Simulation summary

reaction Fe(CO)(NO)(g) + e⁻ → Fe(CO)(g) + NO⁺(g) + 2e⁻ | CCSD(T)//ωB97X-D3(BJ) (remark: not checked against measurements; some of this molecule's thresholds have a large triples correction; a ground state's spin is unsure) | thermochemical threshold at 0 K 11.52 eV